r²SCAN gives Pd2SnSb (P-6m2, hexagonal) a reflectance at 450 nm of 56 %, a reflectance at 550 nm of 68 %, a reflectance at 633 nm of 67 % and a reflectance at 650 nm of 66 %.